MoNb₅N₆ (Amm2), -1% [010] uniaxial strain by PET-OMAD-S (machine-learned potential) → strain energy 1.266 meV atom⁻¹, axial stress under uniaxial loading (tensile positive) -4.049 GPa
In2GaAlSbAs3 (Pmm2), +2% uniaxial strain along [010] by PET-OMAD-S (machine-learned potential) → strain energy 2.319 meV atom⁻¹, axial stress under uniaxial loading (tensile positive) 1.387 GPa
Sn₂Ti₂S₇Se, 2D sheet, +1.6% uniaxial strain along the shortest lattice vector by PET-MAD-S 1.6 (machine-learned potential) → strain energy 1.963 meV atom⁻¹, uniaxial stress (tension positive) 1.045 N/m
FeCr₃O₆ (R3), -3% (0001) biaxial strain, out-of-plane dimension fixed by MACE-MPA-0 (machine-learned potential) → strain energy 23.56 meV atom⁻¹, direction-averaged in-plane stress σ_ip (positive for tension) -15.02 GPa
PbCsIClBr (Pmmm), under +1.5% shear between [010] and [100] by MACE-MPA-0 (machine-learned potential) → strain energy 0.197 meV atom⁻¹, shear stress τ 0.094 GPa
L10 CuNi (P4/mmm), +0.5% [110] uniaxial strain by MEAM (force field) → strain energy 0.097 meV atom⁻¹, axial stress under uniaxial loading (tensile positive) 0.548 GPa
ZrSi₃O₈ (P4̄m2), (001) in-plane biaxial strain of +1.5% by PET-OMAD-S+D3(BJ) (machine-learned potential) → strain energy 2.577 meV atom⁻¹, direction-averaged in-plane stress σ_ip (positive for tension) 1.381 GPa
ZnSnCSe (I212121), -0.75% uniaxial strain along [010] by PBEsol+U → strain energy 0.219 meV atom⁻¹, axial stress under uniaxial loading (tensile positive) -0.488 GPa